First-principles data

Mg8Sn2Se5STe4 (Pm); SevenNet-0 (machine-learned potential); ΔH_mix relative to Mg4SnS3Te2 (R3m) and Mg4SnSe3Te2 (R3m) 0.124 meV/atom